Within r²SCAN, Ru substituting for Si at the (114)[1-10] symmetric tilt grain boundary in C11b WSi2 (substituting on the most compressed Si site, one solute atom per 0.82 nm²) (remark: not checked against measurements) is found to have a bulk-to-segregation-site energy difference for the solute, substitutional in bulk WSi2 as reference (negative = exothermic segregation) of -1.71 eV.
Within RPBE, Al substituting for W at the coincidence interface of tetragonal WSi2(110) with Ti-terminated TiN(111) (one solute atom per 0.71 nm², with TiN strained 1.2% and 0.4% to fit a 4:9 surface-cell match at 0.2° rotation) (remark: not checked against measurements; an idealized interface, with no sites tried inside the TiN) is found to have an impurity segregation energy at the most favourable site with respect to a substitutional lattice site in bulk WSi2 (negative = exothermic) of -2.04 eV.
Within r²SCAN, B substituted for Si at the coincidence interface of tetragonal WSi2(110) and the Si-terminated 3C-SiC(111) surface (substituting on the most compressed Si site, one solute atom per 0.71 nm², matched at 4:9 surface cells, rotated by 0.2°, SiC strained by -1.7% and -2.5%) (remark: not checked against measurements; an idealized interface, with no sites tried inside the SiC) is found to have a bulk-to-segregation-site energy difference for the solute, substitutional in bulk WSi2 as reference (negative = exothermic segregation) of 0.27 eV.